Calculated properties

| Formula | Symmetry | Case | Functional | Remark | Result |
|---|---|---|---|---|---|
| Ti3Cu2O | P4132 | (001) surface, 8.3 Å film | PBEsol | - | surface energy σ 2.3 J/m² |
| monoclinic Ge5Si | P21, no. 4 | - | PBEsol | - | hole effective mass (harmonic mean over directions) 0.235 m0; Hill-averaged shear modulus GH 49.80 GPa; aggregate Young's modulus Y (VRH) 118.3 GPa; ν_VRH 0.188; empirical Vickers hardness estimate 7.520 GPa |
| tetragonal RhCu4Al5 | P4/m, no. 83 | - | HSE06 | - | DOS near EF (about ±0.2 eV) 0.198 states/eV per atom |
| orthorhombic ZnGaNO | Pca21, no. 29 | Ti-for-Ga substitution (TiGa), 1 in 8 | HSE06 | doubtful: it includes the strain energy of another functional's geometry | substitution energy E_sub -1.0 eV |
| trigonal MgZrSb2 | P-3m1, no. 164 | (10-10)-oriented surface, 10.6 Å film | r²SCAN+SOC | doubtful: it includes the strain energy of another functional's geometry | surface energy σ 0.8 J/m² |
| tetragonal FeCo4Al5 | P4/mmm, no. 123 | (110)-oriented surface, 4.0 Å film | HSE06 | - | magnetic moment 0.9 μB per atom |
| monoclinic TiTa2Ge3Si3 | C2, no. 5 | (001)-oriented surface, 20.0 Å film | PBEsol | - | WF 4.3 eV |
| tetragonal Nb4ZnSi | P4/mcc, no. 124 | - | r²SCAN+SOC | doubtful: it includes the strain energy of another functional's geometry | ΔHf -0.3 eV atom⁻¹ |
| monoclinic Ti4Ga2Sn5Ge | Cm, no. 8 | - | PBEsol | - | DOS near EF (about ±0.4 eV) 0.432 states/eV per atom; mixing enthalpy with respect to Amm2 Ti2GaGe3 and Amm2 Ti2GaSn3 19.98 meV/atom |
| CoIn2 | - | thin (101)-oriented layer, about 8 Å thick, with Fe for the outermost Co | HSE06 | - | magnetic moment 0.7 μB per atom |
| tetragonal Pt5NiP | P4/mmm, no. 123 | Fe-for-Ni substitution (FeNi), 1 in 4 | PBEsol | doubtful | substitution energy E_sub -0.8 eV |
| cubic HfZrV4 | F-43m, no. 216 | - | LDA | - | DOS near EF (about ±0.4 eV) 1.902 states/eV per atom |